Simulation summary

Calculations on the intermetallic Ti4Fe (100) surface (No. 87) (7.1 Å slab) with HISS yield a density of states within about 0.2 eV of the Fermi level of 0.663 states/eV per atom.
With r²SCAN+D3(BJ)-ATM, we obtain for TiNb4 (C2/m) a density of states within about 0.2 eV of the Fermi level of 1.367 states/eV per atom.
With r2SCAN meta-GGA, we obtain for Pd2NiSn4 (R-3m) a density of states within about 0.2 eV of the Fermi level of 0.351 states/eV per atom.
Calculations on the intermetallic NbW3Mo2 (110) surface (No. 74) (6.1 Å slab) with rev-vdW-DF2 yield a density of states within about 0.2 eV of the Fermi level of 1.098 states/eV per atom.
Calculations on HgAg2GeS2Te2 (No. 42) with DFT (PBEsol) yield a density of states within about 0.2 eV of the Fermi level of 0.099 states/eV per atom.
With optB88-vdW, we obtain for the (001) surface plane of niobium silicide NbSi (No. 198) (7.5 Å slab) a density of states within about 0.2 eV of the Fermi level of 0.610 states/eV per atom.
With r²SCAN+SOC, we obtain for the (100) surface of alpha-VIr (Cmmm) (8.6 Å film) a density of states within about 0.2 eV of the Fermi level of 1.081 states/eV per atom.
With r2SCAN meta-GGA, we obtain for intermetallic FeRhPdZn (No. 216) a density of states within about 0.2 eV of the Fermi level of 0.619 states/eV per atom, a mean Fermi velocity of 3.121 10⁵ m/s, a spin polarisation near the Fermi level of -71.67 % and a largest spin moment on one atom of 3.450 μB.
With HISS, we obtain for SrMgGa4 (P-6m2) a density of states within about 0.2 eV of the Fermi level of 0.212 states/eV per atom.
Calculations on the Sn2Al2GaRhSc3 (010) surface (No. 38) (6.0 Å slab) with SG4 (remark: doubtful) yield a density of states within about 0.2 eV of the Fermi level of 0.646 states/eV per atom.
With LDA (VWN), we obtain for a thin (010)-oriented layer of intermetallic Ti5In (roughly 12 Å in thickness, outermost Ti sites occupied by Nb) a density of states within about 0.2 eV of the Fermi level of 1.444 states/eV per atom.
With HISS, we obtain for the (11-20) surface plane of titanium cobalt nickel silicide Ti2Co2NiSi4 (No. 164) (5.7 Å slab) a density of states within about 0.2 eV of the Fermi level of 0.313 states/eV per atom.